SnAl₃Ba₂ (space group Pmm2), at the lattice parameters of Ba₂Ga₃Sn / N12 / DOS near E_F (about ±0.2 eV): 0.567 states/eV per atom
SnIn₂Ni₂Sb (space group P4̄m2), at the lattice parameters of Au₂In₂SnSb / rVV10 / DOS near E_F (about ±0.2 eV): 0.647 states/eV per atom
Ag₃Ca₂ (space group P3̄m1) / WC / DOS near E_F (about ±0.2 eV): 0.525 states/eV per atom
AuCuEr₂ (space group Fm3̄m) / r²SCAN+SOC / DOS near E_F (about ±0.2 eV): 1.602 states/eV per atom / maximum site-projected spin moment: 2.686 μB / max. abs. orbital moment on a single atom: 1.041 μB